First-principles data

crystal; system; functional; remark; result
amorphous In-Zn oxide (In:Zn = 1:5); O atom (bonded to 1 In and 3 Zn at 1.93 to 2.26 Å), defect-free, quenched sample 4; LAK on r2SCAN geometries; "such values missed their lab check; a learned potential made the glass"; ¹⁷O C_Q -1.19 MHz
amorphous In-Ga oxide (In:Ga = 2:1); "O atom (bonded to 1 In and 2 Ga; 1.98 Å from the defect) at interstitial H (charge -1; as a hydroxyl; nearest metals Ga at 2.5 Å, In at 2.5 Å, In at 2.9 Å, In at 2.9 Å and Ga at 2.9 Å)"; LAK on r2SCAN geometries; "such values missed their lab check; a learned potential made the glass; metals trap two of the electrons, and in HSE06 such forms are almost never as stable as charge +1; includes a lasting rearrangement of the glass"; ¹⁷O C_Q 3.69 MHz
amorphous Ga-Zn oxide (Ga:Zn = 2:1); O atom (bonded to 3 Ga and 1 Zn at 1.90 to 2.05 Å), defect-free, quenched sample 4; LAK on r2SCAN geometries; "such values missed their lab check; a learned potential made the glass"; ¹⁷O C_Q 1.95 MHz
gallium zinc oxide (amorphous, 5 Ga per 1 Zn); O atom (bonded to 2 Ga and 1 Zn at 1.84 to 2.08 Å), defect-free, melt-quenched sample 5; LAK on r2SCAN geometries; "such values missed their lab check; a learned potential made the glass"; ¹⁷O C_Q 5.21 MHz
amorphous In-Ga oxide (In:Ga = 1:2); "O atom (bonded to 1 In and 2 Ga; 2.56 Å from the defect) at an O vacancy (charge 0; the missing O was bonded to 1 In and 2 Ga; nearest metals Ga at 1.6 Å, In at 1.7 Å, Ga at 1.9 Å, Ga at 3.0 Å and Ga at 3.4 Å)"; LAK on r2SCAN geometries; "such values missed their lab check; a learned potential made the glass"; ¹⁷O C_Q 4.47 MHz
gallium zinc oxide (amorphous, 1 Ga per 5 Zn); "O atom (bonded to 2 Ga and 2 Zn; 3.87 Å from the defect) at interstitial H (charge -1; as H on metal; nearest metals Zn at 1.6 Å, Zn at 1.8 Å, Zn at 3.1 Å, Zn at 3.2 Å and Ga at 3.3 Å)"; HSE06 on r2SCAN geometries; "such values missed their lab check; a learned potential made the glass; usually not the lowest form at this charge; the sign means little, as η is near 1"; ¹⁷O C_Q -4.00 MHz
amorphous In-Ga-Zn oxide (In:Ga:Zn = 2:1:2); "O atom (bonded to 2 In and 1 Zn; to 3 In and 1 Zn without the defect; 3.48 Å from the defect) at an O vacancy (charge +2; the missing O was bonded to 2 In, 1 Ga and 1 Zn; nearest metals Ga at 1.6 Å, Zn at 2.1 Å, In at 2.6 Å, In at 2.8 Å and Zn at 3.4 Å)"; r²SCAN; "such values missed their lab check; a learned potential made the glass"; "¹⁷O C_Q 5.59 MHz; η_Q 0.47"
indium zinc oxide (amorphous, 5 In per 1 Zn); "O atom (bonded to 3 In; 3.59 Å from the defect) at interstitial H (charge +1; as a hydroxyl; nearest metals Zn at 2.5 Å, Zn at 2.5 Å, In at 2.7 Å, In at 2.7 Å and In at 2.8 Å)"; r²SCAN; "such values missed their lab check; a learned potential made the glass"; "¹⁷O C_Q 5.23 MHz; η_Q 0.37"
amorphous Ga-Zn oxide (Ga:Zn = 1:2); "O atom (bonded to 1 Ga and 3 Zn; 2.92 Å from the defect) at an O vacancy (charge 0; the missing O was bonded to 4 Zn; nearest metals Zn at 1.7 Å, Zn at 1.8 Å, Zn at 2.0 Å, Zn at 3.1 Å and Zn at 3.3 Å)"; r²SCAN; "such values missed their lab check; a learned potential made the glass"; "¹⁷O C_Q 3.58 MHz; η_Q 0.84"
amorphous In-Ga-Zn oxide (In:Ga:Zn = 3:1:2); "O atom (bonded to 2 In and 1 Ga; 2.58 Å from the defect) at an O vacancy with one H 4.4 Å away (charge -1; as H on metal; the missing O was bonded to 3 In; the metals nearest to the vacant site are In at 1.5 Å, In at 2.2 Å, Ga at 2.5 Å, In at 2.7 Å and In at 3.5 Å)"; LAK on r2SCAN geometries; "such values missed their lab check; a learned potential made the glass; it may ionize in a larger cell; metals trap two of the electrons, and in HSE06 such forms are almost never as stable as charge +1; includes a lasting rearrangement of the glass"; ¹⁷O C_Q 5.83 MHz
amorphous phase of In-Ga-Zn-O with 3:2:1 cation stoichiometry; "O atom (bonded to 2 In and 1 Zn; 2.82 Å from the defect) at an O vacancy (charge 0; the missing O was bonded to 1 In, 1 Ga and 1 Zn; nearest metals Zn at 1.5 Å, Ga at 1.7 Å, In at 2.5 Å, In at 3.1 Å and Ga at 3.4 Å)"; HSE06 on r2SCAN geometries; "such values missed their lab check; a learned potential made the glass"; ¹⁷O C_Q 4.24 MHz
amorphous phase of In-Ga-Zn-O with 1:1:4 cation stoichiometry; "O atom (bonded to 1 Ga and 2 Zn; 2.89 Å from the defect) at an O vacancy holding two H (charge +2; as one H on metal and a hydroxyl; the missing O was bonded to 1 In, 1 Ga and 2 Zn; nearest metals Ga at 1.9 Å, Zn at 2.0 Å, In at 2.6 Å, Ga at 3.3 Å and Zn at 3.5 Å)"; r²SCAN; "such values missed their lab check; a learned potential made the glass; the structure isn't a minimum in HSE06"; "¹⁷O C_Q 5.73 MHz; η_Q 0.81"
amorphous In-Zn oxide (In:Zn = 1:2); "O atom (bonded to 2 In and 1 Zn; 3.33 Å from the defect) at interstitial H (charge -1; as a hydroxyl; nearest metals Zn at 2.5 Å, Zn at 2.6 Å, Zn at 2.7 Å, Zn at 2.8 Å and Zn at 2.9 Å)"; LAK on r2SCAN geometries; "such values missed their lab check; a learned potential made the glass; it may ionize in a larger cell; metals trap two of the electrons, and in HSE06 such forms are almost never as stable as charge +1; includes a lasting rearrangement of the glass"; ¹⁷O C_Q 4.80 MHz
amorphous phase of In-Ga-Zn-O with 1:2:1 cation stoichiometry; O atom (bonded to 2 In, 1 Ga and 1 Zn at 1.94 to 2.38 Å), defect-free, melt-quenched sample 7; r2SCAN with semicore states; "such values missed their lab check; a learned potential made the glass"; ¹⁷O C_Q -1.81 MHz
amorphous In-Ga-Zn oxide (In:Ga:Zn = 1:4:1); "O atom (bonded to 2 In and 1 Ga; 3.50 Å from the defect) at an O vacancy (charge +2; the missing O was bonded to 2 Ga and 1 Zn; nearest metals Zn at 2.0 Å, Ga at 2.3 Å, Ga at 2.6 Å, In at 3.0 Å and Ga at 3.7 Å)"; LAK on r2SCAN geometries; "such values missed their lab check; a learned potential made the glass; includes a lasting rearrangement of the glass"; ¹⁷O C_Q 5.63 MHz
gallium zinc oxide (amorphous, 1 Ga per 1 Zn); O atom (bonded to 1 Ga and 3 Zn at 1.91 to 2.17 Å), defect-free, melt-quenched sample 8; r2SCAN with semicore states; "such values missed their lab check; a learned potential made the glass"; ¹⁷O C_Q -2.86 MHz
indium gallium oxide (amorphous, 1 In per 5 Ga); "O atom (bonded to 3 Ga; 2.48 Å from the defect) at an O vacancy (charge +2; the missing O was bonded to 3 Ga; nearest metals Ga at 1.7 Å, Ga at 2.1 Å, Ga at 2.2 Å, Ga at 2.5 Å and Ga at 3.3 Å)"; HSE06 on r2SCAN geometries; "such values missed their lab check; a learned potential made the glass"; ¹⁷O C_Q 4.06 MHz
amorphous Ga₂O₃; O atom (bonded to 3 Ga at 1.86 to 2.01 Å), defect-free, melt-quenched sample 5; LAK on r2SCAN geometries; "such values missed their lab check; a learned potential made the glass"; ¹⁷O C_Q 6.60 MHz
amorphous In-Ga-Zn oxide (In:Ga:Zn = 5:1:3); "O atom (bonded to 1 Ga and 2 Zn; 3.61 Å from the defect) at an O vacancy holding one H (charge -1; as H on metal; the missing O was bonded to 4 In; nearest metals In at 1.7 Å, In at 1.8 Å, In at 2.2 Å, In at 2.4 Å and Zn at 3.2 Å)"; r²SCAN; "such values missed their lab check; a learned potential made the glass; it may ionize in a larger cell; metals trap two of the electrons, and in HSE06 such forms are almost never as stable as charge +1"; "¹⁷O C_Q 5.27 MHz; η_Q 0.46"
amorphous phase of In-Ga-Zn-O with 5:1:6 cation stoichiometry; "O atom (bonded to 1 In and 3 Zn; 3.92 Å from the defect) at an O vacancy holding two H (charge +2; as one H on metal and a hydroxyl; the missing O was bonded to 4 Zn; nearest metals Zn at 1.9 Å, Zn at 1.9 Å, Zn at 2.0 Å, Zn at 2.0 Å and Ga at 3.6 Å)"; LAK on r2SCAN geometries; "such values missed their lab check; a learned potential made the glass"; ¹⁷O C_Q -2.05 MHz
amorphous phase of In-Ga-Zn-O with 3:1:1 cation stoichiometry; "O atom (bonded to 3 In and 1 Zn; 3.06 Å from the defect) at an O vacancy holding two H (charge 0; as two H on metals; the missing O was bonded to 2 In and 1 Ga; nearest metals In at 1.8 Å, Ga at 2.0 Å, In at 2.9 Å, Zn at 3.1 Å and In at 3.3 Å)"; r²SCAN; "such values missed their lab check; a learned potential made the glass; includes a lasting rearrangement of the glass"; "¹⁷O C_Q 2.45 MHz; η_Q 0.34"
amorphous phase of In-Ga-Zn-O with 2:1:1 cation stoichiometry; "O atom (bonded to 3 In and 1 Zn; 3.81 Å from the defect) at interstitial H (charge -1; as a hydroxyl; nearest metals Ga at 2.2 Å, Zn at 2.3 Å, In at 2.4 Å, In at 3.0 Å and In at 3.0 Å)"; HSE06 on r2SCAN geometries; "such values missed their lab check; a learned potential made the glass; it may ionize in a larger cell; metals trap two of the electrons, and in HSE06 such forms are almost never as stable as charge +1"; ¹⁷O C_Q -3.66 MHz
amorphous phase of In-Ga-Zn-O with 2:3:1 cation stoichiometry; "O atom (bonded to 3 Ga; 2.50 Å from the defect) at an O vacancy holding one H (charge +1; as H on metal; the missing O was bonded to 2 Ga and 1 Zn; nearest metals Ga at 1.7 Å, Zn at 2.2 Å, Ga at 2.2 Å, Zn at 2.8 Å and Ga at 3.2 Å)"; HSE06 on r2SCAN geometries; "such values missed their lab check; a learned potential made the glass; includes a lasting rearrangement of the glass"; ¹⁷O C_Q 6.42 MHz
amorphous In-Ga-Zn oxide (In:Ga:Zn = 10:1:1); "O atom (bonded to 3 In and 1 Zn; 3.02 Å from the defect) at an O vacancy holding two H (charge 0; as two H on metals; the missing O was bonded to 2 Ga and 1 Zn; nearest metals Ga at 1.6 Å, Ga at 2.1 Å, Zn at 2.1 Å, Ga at 3.2 Å and In at 3.5 Å)"; LAK on r2SCAN geometries; "such values missed their lab check; a learned potential made the glass; includes a lasting rearrangement of the glass"; ¹⁷O C_Q 2.68 MHz